CsCl-type AlIr
functional: r²SCAN
mean linear thermal expansion (100 K): 4.1 ppm/K
mean linear thermal expansion (200 K): 6.7 ppm/K
mean linear thermal expansion (300 K): 7.6 ppm/K
mean linear thermal expansion (400 K): 8.0 ppm/K
mean linear thermal expansion (500 K): 8.2 ppm/K
mean linear thermal expansion (700 K): 8.4 ppm/K